Computed values

Ga₃CuTa₂ (P6₃/mmc, no. 194); DFT-r2SCAN; density: 12.01 g/cm³; energy above competing phases: -28 meV/atom; cohesive energy: 5.00 eV/atom; states at Fermi level: 0.17 per eV per atom